Formula, Case, Functional, Remark, Result
"fluorinated anatase TiO2 (101) surface bearing 5.2 terminal F/nm² and 5.2 bridging F/nm², after 1.7 O/nm² were each substituted by 2 F", 1.16 nm² cell, r2SCAN+rVV10, "a rebuilt layer, which a real surface needn't reach", "mean Bader charge of lifted surface Ti bonded to 2 F from the added atoms, before modification 2.42 e; mean Bader charge after the modification, lifted surface Ti bonded to 2 F of the added atoms 2.48 e; mean length of the intact back bonds to F before the modification (lifted surface Ti bonded to 2 F of the added atoms) 1.992 Å; mean length of the intact back bonds to F after the modification (lifted surface Ti bonded to 2 F of the added atoms) 2.052 Å"
"SrO-terminated tetragonal SrTiO3(001), initially clean, with 5.0 HF nm⁻² adsorbed", 1.21 nm² cell, r2SCAN+rVV10, "a rebuilt layer, which a real surface needn't reach", "Q_Bader (mean, before modification) of surface O that ends up bonded to 1 added H -1.39 e; q_O from Bader analysis, averaged over surface O with 1 bonded added H, after modification -1.38 e; mean length of the intact back bonds to Sr, Ti before the modification (surface O bonded to 1 H of the added atoms) 2.505 Å; mean length of the intact back bonds to Sr, Ti after the modification (surface O bonded to 1 H of the added atoms) 2.530 Å"
"α-quartz SiO2(10-10) with 7.6 vicinal silanols per nm², after replacing 7.6 OH per nm² by Cl", 1.31 nm² cell, r2SCAN+rVV10, -, "Q_Bader (mean, before modification) of surface Si that ends up bonded to 1 added Cl 3.36 e; q_Si from Bader analysis, averaged over surface Si with 1 bonded added Cl, after modification 3.29 e; initial mean bond distance to back-bonded O neighbours, intact bonds, for surface Si that takes up 1 added Cl 1.616 Å; avg. Si-O back bond length, modified surface, intact bonds, surface Si with 1 added Cl 1.615 Å"
"Ru(10-10) slab, initially bare, with S surface coverage of 4.4 atoms per square nanometre", 0.92 nm² cell, r2SCAN+rVV10, r2SCAN+rVV10's magnetism here may be an artefact, "Q_Bader (mean, before modification) of surface Ru that ends up bonded to 1 added S -0.04 e; q_Ru from Bader analysis, averaged over surface Ru with 1 bonded added S, after modification 0.11 e; dbb(Ru–Ru), mean over intact back bonds, before modification, surface Ru bonded to 1 added S 2.635 Å; ⟨d(Ru–Ru)⟩ of the intact back bonds after modification for surface Ru bonded to 1 of the added S atoms 2.645 Å"